Task: estimate the PBEsol+U+V (U and V by linear response) result for Li₂Mn₃CuAs₃ in Pmmn, orthorhombic (element: Mn).
Answer: maximum atomic moment m_max within PBEsol+U+V 4.30 μ_B